The neutral Ga self-interstitial in InGaNAs [No. 160] ((0001) biaxial strain ε = -1% (indexed on the ordered crystal's axes), 28 atoms per cell, elemental reference states) was studied in PET-MAD-S 1.6 (machine-learned potential), where its energy of formation equals 3.0 eV. Within DFT-PBE, a neutral Sb-on-In antisite defect in In2Ga4P3Sb3 [No. 25] (vs. pure elements, 24 atoms/cell) (remark: doubtful: it includes the strain energy of another functional's geometry) is found to have an energy of formation of 1.6 eV. A neutral Ge vacancy (next to 4 Ge) in Ge2Si [No. 8] (supercell of 30 atoms, under germanium-rich conditions) was studied in DFT-PBE, where its energy of formation equals 2.7 eV. A neutral N vacancy (site 1 of 2) in β-Si3N4 [No. 176] (supercell of 28 atoms, under silicon-rich conditions) was studied in DFT-PBE (remark: doubtful: it includes the strain energy of another functional's geometry), where its energy of formation equals 3.4 eV. Within DFT-PBEsol, the neutral N self-interstitial in HfTi2N3 [No. 139] (vs. pure elements, 30 atoms/cell) is found to have an energy of formation of 2.8 eV. Within PBE+D3(BJ), neutral H in an interstitial position in hcp Al (vs. pure elements, 36 atoms/cell) (remark: doubtful: it includes the strain energy of another functional's geometry) is found to have an energy of formation of 0.7 eV. A neutral N vacancy (next to 6 V) in WV6N7 [No. 148] (vs. pure elements, 28 atoms/cell) was studied in DFT-r2SCAN, where its energy of formation equals 0.9 eV. Within DFT-PBEsol, a neutral Mn vacancy in Mn2OS [No. 166] (vs. pure elements, 28 atoms/cell) (remark: not the ground state) is found to have an energy of formation of -0.9 eV. A neutral As-on-Sb antisite in In4Sb3As [P-43m] (32-atom cell, from the pure elements) was studied in DFT (LDA) (remark: doubtful: it includes the strain energy of another functional's geometry), where its energy of formation equals 0.0 eV. A neutral Se vacancy (site 4 of 4) in ordered W0.75Mo0.25Se2 [No. 44] (vs. pure elements, 24 atoms/cell) was studied in rVV10, where its energy of formation equals 2.9 eV. Within DFT-r2SCAN, the neutral As self-interstitial in BaTi2As2O [No. 123] (vs. pure elements, 24 atoms/cell) (remark: doubtful: it includes the strain energy of another functional's geometry) is found to have an energy of formation of 1.7 eV. A neutral Cd vacancy in zinc blende CdTe (supercell of 32 atoms, under cadmium-rich conditions) was studied in MACE-MPA-0 (machine-learned potential), where its energy of formation equals 1.3 eV.